AlTaO4 (No. 65) by WC (remark: doubtful: it includes the strain energy of another functional's geometry) → relative energy E_rel (reference: Pbcn structure) 48.22 meV per atom
alpha-MgH2 (No. 136) by DFT-r2SCAN → relative energy E_rel (reference: Pbcn structure) -2.09 meV per atom
rutile TiO2 (P42/mnm) by DFT-PBEsol → relative energy E_rel (reference: Pbcn structure) 6.87 meV per atom
α-quartz GeO2 by PBE+D3(BJ) (remark: doubtful: it includes the strain energy of another functional's geometry) → relative energy E_rel (reference: Pbcn structure) 28.74 meV per atom